When Mo4IrCoSi2 (space group P-4m2) is calculated with DFT (r2SCAN), the net magnetic moment μ is 0.20 Bohr magnetons per atom.
When Al3Te4 (space group C2/m) (on the lattice of Sc3Te4) is calculated with DFT (r2SCAN), the N(E) within ~0.2 eV of E_F is 0.201 states/eV per atom.
We ran DFT (PBEsol) on Si (space group C2/m) and found that its lowest zone-center optical phonon frequency (negative if imaginary) is 71.91 cm^-1.
When In₂AlN₂As (space group P3m1) (at the lattice parameters of In₂AlN₂P) is calculated with hybrid DFT (HSE06), the calculated electronic band gap is 0.00 eV.
When Cd₂As₃I (space group C2/c) is calculated with DFT (PBEsol), the calculated electronic band gap is 0.74 eV.
We ran DFT (r2SCAN) on Zr4GaSiC2 (space group P-6m2) and found that its formation energy per atom is -0.87 eV atom⁻¹.
We ran DFT (PBEsol) on Ni₃S (space group C2/m) (at 15 GPa) and found that its N(E) within ~0.2 eV of E_F is 0.854 states/eV per atom.
We ran DFT-LDA on Sc2Pd3Ag (space group P4mm) (-2% biaxial strain in the (001) plane) and found that its N(E) within ~0.2 eV of E_F is 0.597 states/eV per atom.